Computed values

- ZrPd14In [No. 123]: DFT (r2SCAN) volume per atom 15.5 Å3/atom
- Pt12In3Al [No. 123]: DFT (r2SCAN) worst-axis ρ0λ 14.9 ×10⁻¹⁶ Ω m²